At the DFT-PBEsol level, Mg3ScAlSiO8 [Cm] shows an energy of mixing ΔE_mix (reference states: Mg3Sc2SiO8 and Mg3Al2SiO8, both in space group Cm) of 24.18 meV/atom.